[r2SCAN+U] Cu5MnF12 [C2/m]: formation enthalpy = -2.05 eV atom⁻¹
[r²SCAN] spinel Y2MgS4 [Fd-3m]: formation enthalpy = -2.19 eV atom⁻¹
[r2SCAN+rVV10] hexagonal Pu3Br3F5 [P-62m]: formation enthalpy = -3.19 eV atom⁻¹
[r²SCAN] monoclinic W3Lu2O12 [C2/c]: formation enthalpy = -2.83 eV atom⁻¹
[r²SCAN] orthorhombic Sn5Ag3Ca2 [Cmc21]: formation enthalpy = -0.26 eV atom⁻¹
[r²SCAN] tetragonal AlTaZr2 [P4/mmm]: formation enthalpy = -0.18 eV atom⁻¹
[r²SCAN] trigonal Al2ZnPt2 [P-3m1]: formation enthalpy = -0.90 eV atom⁻¹
[r²SCAN] orthorhombic HfYb2H8 [Imm2]: formation enthalpy = -0.60 eV atom⁻¹